Task: estimate the r2SCAN+rVV10 result for the Ru/o-ZrO2/Ru stack in short circuit ((111)-oriented Pca2_1 film, (0001)-oriented metal) (6 cation planes thick, hcp Ru strained to fit the film, abrupt single-domain model, polarization counted from cubic fluorite, polarized from bottom to top, with one O vacancy just above cation plane 4 from the bottom (by its place in the cubic fluorite), on a site that is threefold in the bulk, one per 46 Å², neutral cell) (remark: not checked against measurements).
Answer: post-relaxation distance from the vacant lattice site to the closest Zr 2.13 Å and post-relaxation distance from the vacant lattice site to the closest O 2.38 Å